DFT results

Formula	Case	Method	Remark	Gibbs energy barrier at 80 °C (largest rise from the reactants or any minimum reached first) [kJ/mol]	Log10 of the Eyring rate per bond in s⁻¹ (80 °C, 1 mol/L of etchant)
aqueous-phase reaction of HF2⁻ with SiH(SiH3)2-SiH3 (Si cluster model) that breaks the Si-Si bond	6 further explicit waters, etchant at 1 mol/L, associative path	ωB97M-V/SMD//B3LYP-D4	this method missed its lab check; the change with temperature is unreliable; rough, as its top isn't a saddle	132.1	-6.7